First-principles data

When one impact of a neutral 50 eV Ar atom on Si(111), with one CH3 on each top Si atom (incident along the normal, on a line that passes 1.03 Å from H 2.3 Å above the top and 1.30 Å from H 2.3 Å above the top, slab at 0 K, depths below the host's highest atom, negative above it) is calculated with r²SCAN molecular dynamics (remark: one trajectory, not a mean), the distance from the impinging particle to its closest neighbor after 27.5 fs of simulation time is 2.27 Å, the distance from the impinging particle to its closest neighbor after 32.2 fs of simulation time is 2.18 Å, the distance from the impinging particle to its closest neighbor after 54.1 fs of simulation time is 2.07 Å, the distance from the impinging particle to its closest neighbor after 62.1 fs of simulation time is 1.52 Å, the distance from the impinging particle to its closest neighbor after 88.6 fs of simulation time is 2.37 Å and the distance from the impinging particle to its closest neighbor after 187.4 fs of simulation time is 2.71 Å.